## Be3HgS4 in P-43m
PBE0 results
remark: without LO-TO splitting
highest phonon wavenumber at q = 0 (without LO–TO splitting): 562 cm⁻¹

## ScSeTe in P-1
r²SCAN results
remark: without LO-TO splitting
highest phonon wavenumber at q = 0 (without LO–TO splitting): 261 cm⁻¹

## Na2H11PO8 in Pmn21
r2SCAN+D3(BJ) results
remark: without LO-TO splitting
highest phonon wavenumber at q = 0 (without LO–TO splitting): 3592 cm⁻¹

## Ta2VSiC4 in P3m1
PET-OMat-S (machine-learned potential) results
remark: without LO-TO splitting
highest phonon wavenumber at q = 0 (without LO–TO splitting): 698 cm⁻¹

## Ti2Co3Ga in R-3m
MACE-MPA-0 (machine-learned potential) results
remark: without LO-TO splitting
highest phonon wavenumber at q = 0 (without LO–TO splitting): 386 cm⁻¹

## ordered AlAs0.875Sb0.125 in R3
MACE-MPA-0+D3(BJ) (machine-learned potential) results
remark: without LO-TO splitting
highest phonon wavenumber at q = 0 (without LO–TO splitting): 323 cm⁻¹

## Co5Ti6 in Immm
PET-OMat-S (machine-learned potential) results
remark: without LO-TO splitting
highest phonon wavenumber at q = 0 (without LO–TO splitting): 311 cm⁻¹

## Hf2FePdP2 in P-4m2
PBEsol results
remark: without LO-TO splitting
highest phonon wavenumber at q = 0 (without LO–TO splitting): 324 cm⁻¹

## CaMgSc8Cd2Zn4 in P2/m
MACE-MPA-0 (machine-learned potential) results
remark: without LO-TO splitting
highest phonon wavenumber at q = 0 (without LO–TO splitting): 248 cm⁻¹

## CoRuSb2 in P21/m
PET-OMat-S (machine-learned potential) results
remark: without LO-TO splitting
highest phonon wavenumber at q = 0 (without LO–TO splitting): 237 cm⁻¹

## AuCdAlTe3 in Cm
r²SCAN results
remark: without LO-TO splitting
highest phonon wavenumber at q = 0 (without LO–TO splitting): 322 cm⁻¹

## Ca3MgZn2N2P2 in Pm
PET-OMat-S (machine-learned potential) results
remark: without LO-TO splitting
highest phonon wavenumber at q = 0 (without LO–TO splitting): 584 cm⁻¹

## Y5NiSe4 in I4/m
MACE-MPA-0 (machine-learned potential) results
remark: without LO-TO splitting
highest phonon wavenumber at q = 0 (without LO–TO splitting): 179 cm⁻¹

## Lu in P63/mmc, -0.75% uniaxial strain along [11-20]
SevenNet-l3i5 (machine-learned potential) results
remark: without LO-TO splitting
highest phonon wavenumber at q = 0 (without LO–TO splitting): 94 cm⁻¹

## C4H3BrN2 in P21/c, external pressure of 4 GPa
r2SCAN+D3(BJ) results
remark: without LO-TO splitting
highest phonon wavenumber at q = 0 (without LO–TO splitting): 3220 cm⁻¹

## Cu3InO6 in Cmmm
MACE-MPA-0 (machine-learned potential) results
remark: without LO-TO splitting
highest phonon wavenumber at q = 0 (without LO–TO splitting): 515 cm⁻¹